When the 193Ir Mössbauer parameters of BaIr$_{2}$Ge$_{2}$ (I4/mmm, no. 139) is calculated with r²SCAN, the quadrupole splitting (Ir) is 1.63 mm/s, the field gradient Vzz (Ir) is 10.6 ×10²¹ V/m² and the field gradient's asymmetry (Ir) is 0.00.

We ran r²SCAN on Al(SeO$_{4}$)F (C2/c, no. 15) and found that its rms displacement along one axis at 298 K (Al) is 0.071 Å, its rms displacement along one axis at 298 K (Se) is 0.065 Å, its rms displacement along one axis at 298 K (O) is 0.096 Å and its rms displacement along one axis at 298 K (F) is 0.086 Å.

When Cu$_{3}$VSe$_{4}$(110)/CdZnTe$_{2}$(100) [zincblende (110)] is calculated with r2SCAN+rVV10, the work of separation is 0.43 J/m².

We ran r2SCAN + spin-orbit coupling on CrNi$_{9}$Si$_{2}$ (P4/mmm, no. 123) and found that its magnetic anisotropy constant is -0.037 MJ/m³ and its magnetic anisotropy energy is -0.030 meV per magnetic atom.

When C2H7NS (Cc) is calculated with r2SCAN+rVV10, the vibrational entropy (50 K) is 16 J/(mol K).

When the 197Au Mössbauer parameters of Au$_{2}$SiBi (R-3m, no. 166) is calculated with r²SCAN, the quadrupole splitting (Au) is 0.34 mm/s, the field gradient Vzz (Au) is 3.24 ×10²¹ V/m² and the field gradient's asymmetry (Au) is 0.00.

We ran r²SCAN on HfAuZn$_{2}$ (P4/mmm, no. 123) and found that its quadrupole coupling size (Au) is 99.4 MHz and its highest NQR line (Au) is 49.7 MHz.

We ran r²SCAN on the 193Ir Mössbauer parameters of IrPt$_{2}$Au (R-3m, no. 166) and found that its quadrupole splitting (Ir) is 0.25 mm/s, its field gradient Vzz (Ir) is 1.65 ×10²¹ V/m² and its field gradient's asymmetry (Ir) is 0.00.

We ran r²SCAN on the 197Au Mössbauer spectrum of ZrTi2AuN (P4/mmm) and found that its quadrupole splitting (Au) is 0.34 mm/s, its field gradient Vzz (Au) is 3.18 ×10²¹ V/m² and its field gradient's asymmetry (Au) is 0.00.

When Fe$_{4}$Rh$_{3}$Pt$_{2}$ (C2/m, no. 12) is calculated with r²SCAN, the field gradient Vzz (Pt) is 9.37 ×10²¹ V/m² and the field gradient's asymmetry (Pt) is 0.24.

We ran r²SCAN on BaPtSbO$_{6}$ (P312, no. 149) and found that its Curie temperature is 18 K, its mean field temperature is 29 K and its Curie Weiss temperature is 29 K.

We ran r²SCAN on the 197Au Mössbauer parameters of HfTiAuN (Cmcm, no. 63) and found that its quadrupole splitting (Au) is 3.21 mm/s, its field gradient Vzz (Au) is 30.2 ×10²¹ V/m² and its field gradient's asymmetry (Au) is 0.13.

When a Na atom occupying a Ba lattice site (Na$_{\mathrm{Ba}}$) in B1 barium monoxide is calculated with r2SCAN with HSE06 band edges, the emission width at 300 K (electron capture at charge 0) is 0.46 eV.

When NaAuI$_{2}$ (R-3m, no. 166) is calculated with r2SCAN+rVV10, the quadrupole coupling size (Au) is 494 MHz and the highest NQR line (Au) is 247 MHz.

When PdPtB (Pmn2$_{1}$, no. 31) is calculated with r²SCAN, the field gradient Vzz (Pt) is 13.6 ×10²¹ V/m² and the field gradient's asymmetry (Pt) is 0.90.

When Ti$_{2}$TaO$_{6}$ (P4$_{2}$nm, no. 102) is calculated with r2SCAN+U shifted to the HSE06 gap, the refractive index at 589 nm is 2.71 and the birefringence at 589 nm is 0.054.

When Pb$_{3}$EuI$_{8}$ (R-3m, no. 166) is calculated with r2SCAN+U, the Curie temperature is 3.1 K, the mean field temperature is 6.7 K, the Curie Weiss temperature is 6.7 K and the magnon bandwidth is 0.74 meV.

When LaIr$_{2}$B$_{2}$N (I4/mmm, no. 139) is calculated with r²SCAN, the field gradient Vzz (Ir) is 53.2 ×10²¹ V/m² and the field gradient's asymmetry (Ir) is 0.00.

When an Al atom occupying a Hf lattice site (Al$_{\mathrm{Hf}}$) in Sr$_{2}$Hf$_{3}$O$_{8}$ (C2/m, no. 12) (Wyck. 4h, x/a = 0, y/b = 0.26, z/c = 0.5, allowed chemical potentials that minimize the defect's E$_{f}$) is calculated with r2SCAN with HSE06 band edges, the formation energy with Fermi level at valence band top (charge 0) is 1.93 eV and the formation energy with Fermi level at valence band top (charge -1) is 3.25 eV.

We ran r²SCAN on Mg8Pt2Ga (C2/m) and found that its field gradient Vzz (Pt) is 5.53 ×10²¹ V/m² and its field gradient's asymmetry (Pt) is 0.11.

We ran r2SCAN + spin-orbit coupling on MgMnRhCu (I-4m2, no. 119) and found that its magnetic anisotropy constant is -0.0097 MJ/m³ and its magnetic anisotropy energy is -0.0034 meV per magnetic atom.

When the 197Au Mössbauer parameters of AuSe$_{6}$Cl$_{2}$ (P-1, no. 2) is calculated with r2SCAN+rVV10, the quadrupole splitting (Au) is 2.18 mm/s, the field gradient Vzz (Au) is 20.5 ×10²¹ V/m² and the field gradient's asymmetry (Au) is 0.12.

When holes in LaAuSb$_{2}$ (P4/nmm, no. 129) is calculated with HSE06 + spin-orbit coupling, the Seebeck coefficient at 900 K (doping 1e+18 per cm³) is -25 μV/K, the Seebeck coefficient at 900 K (doping 1e+19 per cm³) is -25 μV/K and the Seebeck coefficient at 900 K (doping 1e+20 per cm³) is -26 μV/K.

When the 197Au Mössbauer spectrum of Rb2AuSbS4 (Pbcm) is calculated with r2SCAN+rVV10, the quadrupole splitting (Au) is -5.91 mm/s, the field gradient Vzz (Au) is -55.7 ×10²¹ V/m² and the field gradient's asymmetry (Au) is 0.04.